Simulation summary

Crystal, Space group, Case, Theory, Result
tetragonal Ta₄PtP, P4/mcc, (332) surface plane, r²SCAN, E_surf 2.4 J/m²
cubic AlSn₆O₈, F-43m, -, r²SCAN, heat of formation -1.6 eV/atom
AlCrZr12N16, P4/mmm, (110) surface, r²SCAN, E_surf 1.5 J/m²
trigonal TmZr₂Pt₂AgSn₃, P3m1, carriers: holes, "PBEsol, with HSE06's band energies", "hole mobility along the highest-mobility axis (full matrix elements) 160 cm² V⁻¹ s⁻¹; in-plane hole mobility (ab plane of a tetragonal, trigonal or hexagonal crystal) 160 cm² V⁻¹ s⁻¹; μ_p ∥ c (uniaxial crystal) 26 cm² V⁻¹ s⁻¹; p-type weighted mobility μ_p(m_d*/m_0)^(3/2) 210 cm² V⁻¹ s⁻¹; τ_m (holes) 39 fs; abs(S) at n_h = 10¹⁸ cm⁻³ (same model) 490 μV K⁻¹"
orthorhombic Zn₂BeSe₃, Cmc2₁, -, r²SCAN, r2SCAN-calculated ε_inf 6.07
CuAu-ordered GaAlN₂, -, -, HISS, computed HISS band gap 5.08 eV; computed E_g^dir − E_g (HISS) 0.00 eV
TiW2C3, R-3m, -, r²SCAN, magnetic moment 0.0 μB/atom
trigonal Mn₃Ni₅Sn₄, P-3m1, -, r²SCAN, calculated density 8.67 g/cm³; decomposition energy ΔE_d (compound minus competing phases) 61 meV atom⁻¹; cohesion energy 4.00 eV/atom; electronic density of states at the Fermi level N(E_F) 0.42 per eV per atom
ZnBeSe2, P-4m2, -, HSE, computed minimum direct energy gap 3.45 eV; computed band gap with SOC 3.31 eV; calculated density 4.83 g/cm³; decomposition energy ΔE_d (compound minus competing phases) 33 meV atom⁻¹
orthorhombic Zn₂TiSnN₄, Pmn2₁, -, r2SCAN+rVV10, volume 13 Å3/atom
orthorhombic YTh₂As₂Se, Immm, -, r2SCAN+rVV10, heat of formation -1.7 eV/atom
cubic Li₁₂MgZn₁₂Ga₄Ge₁₆, I-43m, -, r²SCAN, volume 18 Å3/atom
stannite-type Cu₂CdSiTe₄, -, temperature: 300, r²SCAN, "r2SCAN-BTE phonon thermal conductivity at 300 K, maximised over all directions 5.19 W/(m K); Tr(κ_L)/3 of the isotopically pure material at 300 K (BTE, r2SCAN functional) 4.95 W/(m K); four-phonon scattering fraction for heat-carrying modes at 300 K from the Boltzmann transport equation with r2SCAN 16.3 %; mean free path above which phonons carry half of the heat at 300 K (Boltzmann transport, r²SCAN) 111.3 nm; κ_L along a at 300 K (BTE, r2SCAN) 5.19 W/(m K); lattice thermal conductivity along the b axis at 300 K (BTE, r2SCAN) 5.19 W/(m K)"
orthorhombic CsBaSb, Pnma, (201) surface plane, r²SCAN, E_surf 0.3 J/m²
Nd2BiN2, I4/mmm, -, r2SCAN+rVV10, incompressibility 46 GPa
orthorhombic Zn₂AsI, Pna2₁, -, HSE, computed minimum direct energy gap 2.32 eV
chrisstanleyite Ag₂Pd₃Se₄, -, temperature: 300, Boltzmann equation in r2SCAN, mode-averaged phonon linewidth normalized by frequency at 300 K with the r2SCAN meta-GGA 3.2 %; relative coherence contribution to the lattice thermal conductivity at 300 K (r2SCAN) 17 %
monoclinic CsFeAlH₆, C2/m, -, HSE, computed VBM–CBM gap 3.8 eV
tetragonal Rb₂FeTiO₄, I-4, -, r2SCAN+U, maximum local magnetic moment 3.33 μB; saturation magnetic polarisation J_s 0.00 T; energy of the lowest non-ferromagnetic order relative to the ferromagnetic state -3 meV per magnetic atom
CuB3S4, C2/m, temperature: 300, "Boltzmann equation in PET-MAD, on a structure that the potential relaxed and DFT didn't", "average lattice thermal conductivity at 300 K from the Boltzmann transport equation with a machine-learned potential 3.14 W/(m K); lattice contribution to the thermal conductivity at 300 K, maximum over all directions (Boltzmann transport, machine-learnt potential) 5.44 W/(m K); lowest directional lattice thermal conductivity at 300 K from the Boltzmann transport equation with a machine-learning interatomic potential 1.43 W/(m K); lattice thermal conductivity anisotropy ratio κ_max/κ_min at 300 K (BTE, machine-learned potential) 3.80; directionally averaged lattice thermal conductivity κ_L of the isotopically pure crystal at 300 K from the phonon BTE with an ML potential 3.32 W/(m K); MLIP-BTE average phonon linewidth normalized by frequency at 300 K 5.09 %"
sodalite-type Na₄Ga₃Ge₃O₁₂Cl, -, -, r²SCAN, shear elastic modulus 21 GPa; tensile modulus 56 GPa
cubic Sc₃ZrAu₄, Im-3m, -, r²SCAN, incompressibility 122 GPa
Nb8W6O7, P4/mmm, -, "Meep, on r2SCAN", wire-grid polarisation extinction ratio for 365 nm light 28.0 dB; optical transmission through the wire-grid polarizer (WGP) at 365 nm 65 %
orthorhombic calcium metavanadate, Pmn2₁, (100) surface plane, r²SCAN, E_surf 0.5 J/m²